First-principles data

Task: estimate the HSE06 result for Ni10SnSi (space group C2/m, monoclinic) (remark: doubtful: the cell isn't fully relaxed).
Answer: formation energy -0.22 eV per atom

Task: estimate the GGA-PBEsol result for In3GaSb4 (space group I-42m).
Answer: formation energy -0.08 eV per atom

Q: What does GGA-PBEsol give for Sc2VMoGa2 (space group P-4m2, tetragonal)?
A: The formation energy is -0.40 eV per atom.

Q: What does PET-MAD-S 1.6 (machine-learned potential) give for WRh2Al3 (space group P4/mmm, tetragonal)?
A: The formation energy is -0.74 eV per atom.

Task: estimate the r²SCAN result for CdAl4Sb4S (space group R3m, rhombohedral).
Answer: formation energy -0.40 eV per atom

Q: What does PET-OMAD-S (machine-learned potential) give for BeZnS2 (space group Pmn2_1, orthorhombic)?
A: The formation energy is -0.95 eV per atom.

Q: What does PET-OMat-S (machine-learned potential) give for Ta4CoSi (space group I422)?
A: The formation energy is -0.41 eV per atom.

Task: estimate the LDA result for Ti2SiMoC4 (space group P3m1, trigonal) (remark: doubtful: it includes the strain energy of another functional's geometry).
Answer: formation energy 0.07 eV per atom

Q: What does GGA-PBEsol give for LiSrZnF6 (space group P312, trigonal)?
A: The formation energy is -2.71 eV per atom.

Q: What does HSE06 give for Pd2CuSn (space group P4/mmm, tetragonal)?
A: The formation energy is -0.52 eV per atom.

Task: estimate the HSE06 result for Ag2CdSiS3Se (space group Cm, monoclinic).
Answer: formation energy -0.54 eV per atom

Task: estimate the optB88-vdW result for CuAgAl2Te4 (space group I-4, tetragonal).
Answer: formation energy -0.33 eV per atom

Task: estimate the HSE06 result for CdHg4Se3Te2 (space group Imm2, orthorhombic).
Answer: formation energy -0.37 eV per atom

Q: What does r²SCAN give for FeIr3 (space group P2/m, monoclinic)?
A: The formation energy is -0.09 eV per atom.

Task: estimate the HSE06 result for NiY2GeO6 (space group R-3, rhombohedral).
Answer: formation energy -2.67 eV per atom

Task: estimate the PET-OMat-S (machine-learned potential) result for MgMn2P2 (space group P-3m1, trigonal).
Answer: formation energy -0.46 eV per atom